First-principles data

LDA predicts that the (10-10) surface of 6H-ZnS (P63mc) (7.7 Å film) (remark: doubtful: it includes the strain energy of another functional's geometry) has a γ_surf of 1.00 J m⁻².
PBEsol predicts that the (100) facet of orthorhombic AlGaN₂ (aluminum gallium nitride) (Pca2₁, #29) (d_slab = 8.2 Å) (remark: doubtful: it includes the strain energy of another functional's geometry) has a γ_surf of 1.99 J m⁻².
PET-OMat-S (machine-learned potential) gives the (010) surface of CaC2-II (C2/c) (8.2 Å film) a γ_surf of 0.86 J m⁻².
PBE gives the (010) surface of Cs2Rb (Fmmm) (7.5 Å film) (remark: doubtful: it includes the strain energy of another functional's geometry) a γ_surf of 0.07 J m⁻².